Simulation summary

We ran PBE0-D3(BJ)/SMD//B3LYP-D4 on the aqueous cleavage of the Hf-O bond of HfF3-OSi(OH)3 (a cluster model of a silicate of Hf) by HF2⁻ (3 further explicit waters, etchant at 1 mol/L, a path on which the metal first binds the new group) (remark: this method missed its lab check; in ωB97M-V/SMD it lies below a neighboring minimum, so is no barrier from that side; includes the metal's uptake of water; the metal may hold too few waters; forms with a further bridge, which can be much lower, were left out) and found that its ΔG‡ for H transfer via TS3 measured from the separated reactants at 25 °C is -127.0 kJ mol⁻¹.